Computed values

Ag2Cu2TiTe4 (I-42m), -1.5% biaxial strain in the (001) plane | DFT (PBEsol) (remark: without LO-TO splitting) | highest phonon wavenumber at q = 0 (without LO–TO splitting): 277 1/cm
cubic Y3InO (Pm-3m, no. 221) | MACE-MPA-0 (machine-learned potential) (remark: without LO-TO splitting) | highest phonon wavenumber at q = 0 (without LO–TO splitting): 316 1/cm
orthorhombic RuPt2 (Immm, no. 71) | HSE06 hybrid DFT (remark: without LO-TO splitting) | highest phonon wavenumber at q = 0 (without LO–TO splitting): 170 1/cm
orthorhombic TaRhAl (Imma, no. 74), on the lattice of TaCuAl | HSE06 hybrid DFT (remark: without LO-TO splitting) | highest phonon wavenumber at q = 0 (without LO–TO splitting): 524 1/cm